DFT results

Calculations on a neutral O interstitial defect in ordered Zr0.5Ti0.5N (R-3m) (calculated in a cell of 28 atoms) with LDA yield a density of states within about 0.4 eV of the Fermi level of 0.351 states/eV per atom.

With PBEsol, we obtain for the (100) surface of ZrSiTe (P4/nmm) (3.7 Å film) a work function of 4.60 eV.

With PBE0+D4, we obtain for HgS6Se2Zn7 (Cm) a theoretical widest gap near the Fermi level of 2.941 eV and a theoretical gap between filled and empty levels of 2.941 eV.

With PET-MAD-S 1.6 (machine-learned potential), we obtain for Ge4PbSi2Sn (Pm) a bulk modulus of 57 GPa.

Calculations on a neutral Mg vacancy in MgZn3O4 (Pm-3m) (32-atom cell) with PBE (remark: doubtful: the moment doesn't fit the electron count, so bands are partly filled on this k-mesh) yield a net spin moment of the cell of 1.611 μB and a largest spin moment on one atom of 0.093 μB.

Calculations on Fe2Co3Mn3 (Pmmm) with PBE (remark: doubtful) yield a density of states within about 0.4 eV of the Fermi level of 1.323 states/eV per atom, a spin polarisation near the Fermi level of 16.13 % and a largest spin moment on one atom of 2.311 μB.

Calculations on Cl incorporated on the S sublattice (next to 3 Hf) in Hf2S2Se4Zr (P3m1) (Cl doping level: 12.5%) with LDA (remark: doubtful) yield a net spin moment of the cell of 0.001 μB and a largest spin moment on one atom of 0.000 μB.

Calculations on a (001)-oriented surface of ordered Sc0.5In0.5N (I4_1/amd) (6.8-Å-thick slab) with LDA (remark: doubtful: the gap is so narrow that the bands may be crossed or inverted) yield a theoretical smallest direct gap of 0.661 eV.

Calculations on Ag2CuIn8Ni (P422) with LDA yield a density of states within about 0.4 eV of the Fermi level of 0.391 states/eV per atom.

Calculations on a (010)-oriented surface of AlAsN2O (Cc) (5.8-Å-thick slab) with HSE06@PBE yield an ionization potential of 7.07 eV.

Calculations on a (11-20)-oriented surface of AlBNSb (P3m1) (5.1-Å-thick slab) with vdW-DF-cx (remark: doubtful: it includes the strain energy of another functional's geometry) yield a surface energy of 0.67 J/m².

With PBE, we obtain for CoFe2Ni (Pmmm) a density of states within about 0.2 eV of the Fermi level of 1.002 states/eV per atom, a mean Fermi velocity of 2.995 10⁵ m/s, a spin polarisation near the Fermi level of -63.72 % and a largest spin moment on one atom of 2.606 μB.